First-principles data

With r2SCAN+rVV10, we obtain for one Na atom on a freestanding ML h-BN membrane with a tetra-vacancy (N site and its three nearest-neighbour sites empty) (at its adsorption site) a QB(Na) of 0.91 e, a Hirshfeld moment on Na of 0.00 μ_B, a net spin magnetization of 1 μ_B, a distance of closest approach between Na and N atoms of 2.45 Å and a distance of closest approach between Na and B atoms of 2.79 Å.